Simulation summary

PET-MAD-S 1.6 (machine-learned potential) predicts that BaScZn (#123) has a Hill-averaged shear modulus G_H of 17.00 GPa, a Young's modulus (Voigt–Reuss–Hill average) of 43.37 GPa, an elastic stiffness constant C11 of 47.59 GPa, an elastic stiffness constant C12 of 19.84 GPa, an elastic stiffness constant C13 of 26.20 GPa and an elastic stiffness constant C33 of 52.71 GPa.

PET-OMat-S (machine-learned potential) predicts that IrCuGa4 (#97) has a Hill-averaged shear modulus G_H of 25.64 GPa, a Young's modulus (Voigt–Reuss–Hill average) of 71.41 GPa, an elastic stiffness constant C11 of 139.4 GPa, an elastic stiffness constant C12 of 109.7 GPa, an elastic stiffness constant C13 of 79.11 GPa and an elastic stiffness constant C33 of 182.1 GPa.